DFT results

| formula | space group | case | method | Δz above the unrelaxed step-edge atoms [Å] | lateral position relative to the bulk-terminated step edge (lower-terrace side positive) [Å] | minimum H-Rh distance [Å] |
|---|---|---|---|---|---|---|
| cubic Rh | Fm-3m | H atom adsorption on the (111) surface, hcp-hollow adsorption of H at a close-packed step (type B, triangular microfacet), binding to 1 Rh in the edge row and 2 in the terrace, H–H spacing 8.0 Å along the step, unreconstructed vicinal (332) with 12.3 Å terraces | PBEsol | 0.96 | -1.60 | 1.84 |